Simulation summary

An O atom (bonded to 2 In and 1 Ga; 3.23 Å from the defect) at interstitial H (charge -1; as a hydroxyl; nearest metals In at 2.5 Å, In at 2.7 Å, Ga at 2.9 Å, In at 3.0 Å and Ga at 3.0 Å) in low-density a-InGaZnO₄ (ρ = 5.53 g/cm³) was studied in HSE06 on r2SCAN geometries (remark: such values missed their lab check; a learned potential made the glass; it may ionize in a larger cell; metals trap two of the electrons, and in HSE06 such forms are almost never as stable as charge +1), where its NQCC C_Q for ¹⁷O equals 5.42 MHz.